First-principles data

Task: estimate the DFT (r2SCAN) result for MgPd2Sn (Fm-3m).
Answer: ħω_p 7.56 eV, rms band velocity at the Fermi level 10.5 ×10⁵ m/s and resistivity–mean free path product (ρλ) 9.09 ×10⁻¹⁶ Ω m²

Task: estimate the DFT (r2SCAN) result for SnRhY₄Ge₄ (#12).
Answer: occupation n_5p per Sn atom 2.6, E_F-referenced center of mass of the occupied Sn 5p partial DOS -3.24 eV, occupation n_4s per Ge atom 1.3, E_F-referenced center of mass of the occupied Ge 4s partial DOS -9.01 eV, occupation n_4p per Ge atom 2.9 and E_F-referenced center of mass of the occupied Ge 4p partial DOS -3.05 eV

Q: What does DFT (r2SCAN) give for YCu2In5 (Immm)?
A: The real relative permittivity (n² − k²) at 633 nm is -15 and the imaginary part of the dielectric function at 633 nm is 36.

Q: What does DFT (r2SCAN) give for Li2MgPdF6 (P1)?
A: The m_e* at 2° from b is 5.6 m_e and the electron effective mass along a direction 23° from [101̄] is 33 m_e.